Compound	Space group	Case	Functional	Remark	Result
Hg3NI3	Pm, #6	-	PET-OMAD-S (machine-learned potential)	without LO-TO splitting	top optical phonon 502 cm⁻¹
ZnAu3	Pm-3m	-	HSEsol	-	lowest optical phonon at the zone centre (negative if imaginary) 73.69 cm⁻¹
La6As2PSb3	C2/m, #12	-	hybrid DFT (HSE06)	-	volume 31.7 Å³ per atom
Na2HgBr3Cl	Amm2, #38	-	hybrid DFT (HSE06)	doubtful: it includes the strain energy of another functional's geometry	energy of mixing from Na2HgBr4 and Na2HgCl4 in the Cmmm structure 3.250 meV/atom
CuNCO	Cmcm, #63	-	MACE-MPA-0+D3(BJ) (machine-learned potential)	-	highest zone-centre vibration of the computed cell 2136 cm⁻¹
C-type Lu2Si2O7	-	under biaxial strain of +3% in the (100) plane, other dimensions fixed	DFT (r2SCAN)	without LO-TO splitting	top optical phonon 1078 cm⁻¹
SiGeS4	P21, #4	-	DFT (r2SCAN)	-	hole mass (harmonic mean over directions) 1.552 m_e
NiPt2Cu	Pmmm, #47	-	DFT (r2SCAN)	-	volume 13.3 Å³ per atom